DFT results

an O vacancy with added N near the interface of orthorhombic HfO2(100) on amorphous SiO2, 0.7 Å into the orthorhombic HfO2 from interface 1 by DFT (r2SCAN) (remark: one site in one model; a lower state of another sort isn't counted; not checked against measurements) => dissociation energy for release of a free N atom, defect charge q = +2 in both initial and final states 2.03 eV, binding energy (positive if bound) relative to a free N atom (Fermi level at mid-gap of orthorhombic HfO2) 3.73 eV